Simulation summary

(010)-oriented TaNb2CN2 surface (Imm2, No. 44), 8.8 Å thick film by DFT-r2SCAN (remark: doubtful: it includes the strain energy of another functional's geometry) → surface energy 1.27 J/m2
chalcopyrite ZnSiP2 (I-42d), (110) surface, 5.7 Å film by PW91 → ionization energy 5.53 eV